transition-state theory on HSE06-D3(BJ)//r2SCAN+rVV10 with a ωB97M-V cluster correction gives the etch step (*Si)3Si(NH2) + H2O(g) → (*Si)2Si(NH2)(OH) + *SiH (H2O breaking the Si-Si back bond) on Si(111), with one H on each top Si atom (1.15 nm² cell) (remark: r2SCAN+rVV10 missed its lab check on barriers) a log10 of the rate of crossing the barrier in s⁻¹ (from the gas at 1 Torr, per free site, 25 °C) of -27.7, a log10 of the rate of crossing the barrier in s⁻¹ (from the gas at 1 Torr, per free site, 250 °C) of -15.1, a log10 of the rate of crossing the barrier in s⁻¹ (from the gas at 1 Torr, per free site, 600 °C) of -8.3, a log10 of the rate constant of crossing the barrier in s⁻¹ (from the adsorbed state, 25 °C) of -21.8 and a log10 of the rate constant of crossing the barrier in s⁻¹ (from the adsorbed state, 250 °C) of -7.9.